Zr2FeN in P63/mmc by DFT-PBEsol => C11 300.5 GPa, C12 110.9 GPa, C13 101.3 GPa, C33 314.9 GPa, C44 57.72 GPa, ν (Hill average) 0.299
iridium monosilicide (IrSi) in #221 by DFT (LDA) (remark: doubtful: the cell is unstable against strain in DFT) => C11 129.1 GPa, C12 348.7 GPa, C44 103.7 GPa
HfN₂SiV₄ in #187 by DFT-r2SCAN (remark: doubtful: the cell is unstable against strain in DFT) => C11 310.5 GPa, C12 127.7 GPa, C13 143.1 GPa, C33 350.7 GPa, C44 -32.33 GPa
Li₈Pb in #139, constrained to the Li₈Ge lattice by PET-OMat-S (machine-learned potential) => C11 50.54 GPa, C12 5.42 GPa, C13 19.74 GPa, C33 46.14 GPa, C44 14.00 GPa
Co₂In₂PdPt in #156 by PET-OMat-S (machine-learned potential) => C11 197.8 GPa, C12 105.5 GPa, C13 79.04 GPa, C33 236.8 GPa, C44 24.90 GPa
titanium(IV) carbide (TiC) in #187 by HISS (remark: doubtful: the cell is unstable against strain in DFT) => C11 462.1 GPa, C12 110.7 GPa, C13 149.4 GPa, C33 540.9 GPa, C44 -113.0 GPa
BrCN in #160, constrained to the CIN lattice by SevenNet-0+D3(BJ) (machine-learned potential) => C11 2.40 GPa, C12 1.25 GPa, C13 -0.09 GPa, C33 57.22 GPa, C44 0.95 GPa
Co₃In₃Pt₂ in #189 by PET-OMat-S (machine-learned potential) => C11 120.2 GPa, C12 163.4 GPa, C13 89.60 GPa, C33 148.5 GPa, C44 36.08 GPa
zirconium(IV) molybdate (ZrMo₂O₈) in #164 by r²SCAN+D3(BJ) (remark: doubtful: the cell is unstable against strain in DFT) => C11 85.46 GPa, C12 108.9 GPa, C13 25.07 GPa, C33 11.98 GPa, C44 -13.26 GPa
H₂Ra₂S in #139 by PET-MAD-S 1.6 (machine-learned potential) => C11 74.81 GPa, C12 14.82 GPa, C13 26.00 GPa, C33 78.83 GPa, C44 -9.72 GPa
Ag₂AlCu in #123, constrained to the Ni₂CuAl lattice by PET-OMat-S (machine-learned potential) => C11 481.4 GPa, C12 377.6 GPa, C13 431.0 GPa, C33 417.6 GPa, C44 197.4 GPa
Sn3ZnS4 in R-3m by PET-MAD-S 1.6 (machine-learned potential) => C11 70.04 GPa, C12 64.82 GPa, C13 51.07 GPa, C33 101.3 GPa, C44 27.08 GPa
HfTaW2Ge2 in P4mm by DFT-PBEsol (remark: doubtful: the cell is unstable against strain in DFT) => C11 206.8 GPa, C12 282.2 GPa, C13 133.4 GPa, C33 388.8 GPa, C44 68.61 GPa
BrCsF₂ in #166, constrained to the RbBrF₂ lattice by DFT-r2SCAN => C11 34.08 GPa, C12 36.84 GPa, C13 30.96 GPa, C33 24.50 GPa, C44 -5.05 GPa
CH₄N₂O in #129 by DFT (LDA) => C11 56.62 GPa, C12 15.90 GPa, C13 24.84 GPa, C33 76.08 GPa, C44 -0.27 GPa
Pt2SiGe2 in R3m by PET-OMAD-S (machine-learned potential) => C11 114.0 GPa, C12 90.62 GPa, C13 72.18 GPa, C33 157.9 GPa, C44 -16.47 GPa
AlCu₃Ni₃Pt in #160 by EAM (force field) => C11 212.2 GPa, C12 94.96 GPa, C13 61.93 GPa, C33 222.4 GPa, C44 31.04 GPa
W in Fm-3m by DFT (LDA) (remark: doubtful: the cell is unstable against strain in DFT) => C11 86.75 GPa, C12 427.2 GPa, C44 -122.9 GPa
FeHfMnRh in #216 by DFT-r2SCAN (remark: doubtful: the cell is unstable against strain in DFT) => C11 87.47 GPa, C12 137.2 GPa, C44 6.44 GPa
Al₂Co in #139 by DFT (LDA) (remark: doubtful: differences from other cells or methods may come from unequal k-meshes, smearings or other settings) => C11 200.8 GPa, C12 162.7 GPa, C13 124.8 GPa, C33 216.0 GPa, C44 153.1 GPa
AsBaK in #189, constrained to the KBaSb lattice by N12 => C11 -9.63 GPa, C12 40.01 GPa, C13 3.47 GPa, C33 27.17 GPa, C44 4.78 GPa
Y2PN2 in I4/mmm by DFT-PBEsol (remark: doubtful: the cell is unstable against strain in DFT) => C11 137.1 GPa, C12 35.05 GPa, C13 34.39 GPa, C33 169.1 GPa, C44 31.71 GPa
CuInIrTa in #216 by DFT-PBEsol => C11 210.1 GPa, C12 211.8 GPa, C44 96.17 GPa
NPbPt in #131 by SevenNet-l3i5 (machine-learned potential) => C11 199.9 GPa, C12 120.5 GPa, C13 59.65 GPa, C33 79.28 GPa, C44 -12.75 GPa
Ni₄S₄Zr in #121 by SevenNet-l3i5 (machine-learned potential) => C11 113.6 GPa, C12 61.81 GPa, C13 85.63 GPa, C33 139.3 GPa, C44 -5.98 GPa
Pt2Pb3 in P-3m1, on the lattice of Pt2In3 by PET-OMat-S (machine-learned potential) => C11 174.9 GPa, C12 176.9 GPa, C13 161.1 GPa, C33 219.9 GPa, C44 24.93 GPa
As₄Ga₃Sb in #156 by MACE-MPA-0 (machine-learned potential) => C11 84.97 GPa, C12 39.33 GPa, C13 33.01 GPa, C33 75.12 GPa, C44 -62.46 GPa
MnCoLi2 in P4/mmm by rVV10 (remark: doubtful: the cell is unstable against strain in DFT) => C11 73.19 GPa, C12 103.3 GPa, C13 29.23 GPa, C33 105.0 GPa, C44 30.63 GPa
Ba2AuS2Br in R-3m by DFT-PBEsol => C11 42.68 GPa, C12 30.35 GPa, C13 20.72 GPa, C33 21.88 GPa, C44 -3.62 GPa
InSbSn in #107 by PET-OMat-S (machine-learned potential) => C11 27.21 GPa, C12 32.97 GPa, C13 26.92 GPa, C33 48.19 GPa, C44 7.96 GPa
ZrGeSi4N8 in I-4 by DFT-PBEsol (remark: doubtful: the cell is unstable against strain in DFT) => C11 -630.2 GPa, C12 1145 GPa, C13 166.5 GPa, C33 178.4 GPa, C44 113.1 GPa
AuVF6 in R-3 by WC (remark: doubtful: the cell is unstable against strain in DFT) => C11 12.17 GPa, C12 8.39 GPa, C13 11.22 GPa, C33 33.39 GPa, C44 0.55 GPa